DFT results

When an O_F center in rhombohedral HgGeF₆ (space group R-3) (1 in 24) is calculated with r²SCAN+D3(BJ), the total spin moment per cell is 1 Bohr magnetons and the maximum atom-resolved spin moment is 0.845 Bohr magnetons.

When Cd substituting for Sc in SrSc2O4 (space group Fd-3m) (1 in 8) is calculated with PBEsol, the total spin moment per cell is 0.998 Bohr magnetons and the maximum atom-resolved spin moment is 0.161 Bohr magnetons.

When a Zr_La center in rhombohedral MgLa₂GeO₆ (space group R-3) (1 in 6) is calculated with r2SCAN, the total spin moment per cell is 1 Bohr magnetons and the maximum atom-resolved spin moment is 0.469 Bohr magnetons.

We ran B3PW91 on a Mn_Hg center in stannite Cu₂HgSnTe₄ (1 in 4) and found that its total spin moment per cell is 3 Bohr magnetons and its maximum atom-resolved spin moment is 4.320 Bohr magnetons.

When a Pb_Ga center in tetragonal nickel gallium oxide (space group I4₁/amd) (1 in 8) is calculated with HSE06, the total spin moment per cell is 7.111 Bohr magnetons and the maximum atom-resolved spin moment is 1.744 Bohr magnetons.

When a Ru_Co center (next to 6 Co, 2 Pd and 4 Pt) in tetragonal Co₅Pt₂Pd (space group I4/mmm) (1 in 20) is calculated with r2SCAN (remark: doubtful: the cells may differ in a second way, such as a distortion that only some of them made, so their differences needn't come from the stated change), the total spin moment per cell is 44.17 Bohr magnetons.

We ran optB86b-vdW on a neutral Ag-on-Se antisite in AgAlSe2 (space group P-4m2) (32-atom cell) (remark: doubtful: the moment doesn't fit the electron count, so bands are partly filled on this k-mesh) and found that its total spin moment per cell is 0.852 Bohr magnetons and its maximum atom-resolved spin moment is 0.089 Bohr magnetons.

When a neutral B vacancy in ZnB2CrO6 (space group R-3) (40-atom cell) is calculated with HSEsol, the total spin moment per cell is 5 Bohr magnetons and the maximum atom-resolved spin moment is 1.858 Bohr magnetons.

We ran PBEsol on a neutral Ti vacancy in In2TiO5 (space group Cmcm) (32-atom cell) and found that its total spin moment per cell is 2 Bohr magnetons and its maximum atom-resolved spin moment is 0.574 Bohr magnetons.

When a Zr_In center (site 1 of 2) in epsilon-indium(II) selenide (1 in 16) is calculated with r²SCAN+rVV10 (remark: doubtful: the moment doesn't fit the electron count, so bands are partly filled on this k-mesh), the total spin moment per cell is 0.778 Bohr magnetons and the maximum atom-resolved spin moment is 0.353 Bohr magnetons.

We ran LDA on a neutral Hg-on-Se antisite in Cd3HgS3Se (space group Amm2) (32-atom cell) and found that its total spin moment per cell is 0.000 Bohr magnetons and its maximum atom-resolved spin moment is 0.000 Bohr magnetons.

When Ga substituting for Si in reidite (ZrSiO4) (space group I41/a) (1 in 10) is calculated with MS0, the total spin moment per cell is 1 Bohr magnetons and the maximum atom-resolved spin moment is 0.074 Bohr magnetons.

We ran r²SCAN+rVV10 on Re substituting for Pb in tetragonal PbTiO3 (space group P4mm) (1 in 8) and found that its total spin moment per cell is 3 Bohr magnetons and its maximum atom-resolved spin moment is 1.482 Bohr magnetons.

When a Ga_Ge center in orthorhombic germanium(IV) oxide (space group Pnma) (1 in 8) is calculated with PBEsol, the total spin moment per cell is 0.999 Bohr magnetons and the maximum atom-resolved spin moment is 0.177 Bohr magnetons.

When a neutral Be-on-P antisite (site 2 of 4) in BeP2 (space group P21/c) (24-atom cell) is calculated with PBEsol+U (remark: doubtful), the total spin moment per cell is 0.332 Bohr magnetons and the maximum atom-resolved spin moment is 0.057 Bohr magnetons.

When a Ga_P⁰ center (site 1 of 6) in trigonal Ga₂AlP₃ (space group P3m1) (36-atom cell) is calculated with PBEsol, the total spin moment per cell is 0.004 Bohr magnetons and the maximum atom-resolved spin moment is 0.001 Bohr magnetons.

When a Ni_Fe center in monoclinic FeSO₄F (space group C2/c) (1 in 4) is calculated with r²SCAN+rVV10 (remark: not the ground state), the total spin moment per cell is 16 Bohr magnetons and the maximum atom-resolved spin moment is 4.122 Bohr magnetons.

We ran DD-RSH-CAM on a Sn_Na⁰ center (site 2 of 2) in rhombohedral Na₂CdSnCl₆ (space group R3) (30-atom cell) (remark: doubtful) and found that its total spin moment per cell is 1 Bohr magnetons.

We ran r2SCAN on a substitutional vanadium impurity at the tin site in monoclinic SnPtO₄ (space group P2/m) (1 in 4) and found that its total spin moment per cell is 1 Bohr magnetons and its maximum atom-resolved spin moment is 0.904 Bohr magnetons.

When a Si_Al center (next to 3 P and 1 Sb) in rhombohedral Al₅PAsSb₃ (space group R3m) (1 in 20) is calculated with HISS (remark: doubtful), the total spin moment per cell is 0.500 Bohr magnetons and the maximum atom-resolved spin moment is 0.099 Bohr magnetons.

We ran r2SCAN on a P_Se center in trigonal CdZn₇S₇Se (space group P3m1) (1 in 4) (remark: doubtful: the moment doesn't fit the electron count, so bands are partly filled on this k-mesh) and found that its total spin moment per cell is 0.778 Bohr magnetons and its maximum atom-resolved spin moment is 0.263 Bohr magnetons.

When a Fᵢ⁰ center in orthorhombic Sc₂IrBiO₈ (space group Cmmm) (24-atom cell) is calculated with r²SCAN+D3(BJ) (remark: not the ground state), the total spin moment per cell is 3 Bohr magnetons and the maximum atom-resolved spin moment is 0.705 Bohr magnetons.

We ran r²SCAN+D3(BJ) on a Vac_I⁰ center (site 2 of 2) in hexagonal silver monoiodide (space group P6₃mc) (32-atom cell) (remark: doubtful: the moment doesn't fit the electron count, so bands are partly filled on this k-mesh) and found that its total spin moment per cell is 0.778 Bohr magnetons and its maximum atom-resolved spin moment is 0.083 Bohr magnetons.

We ran BEEF-vdW on a Fe_Ta center in fergusonite lutetium orthotantalate (space group C2/c) (1 in 4) and found that its total spin moment per cell is 3 Bohr magnetons and its maximum atom-resolved spin moment is 2.201 Bohr magnetons.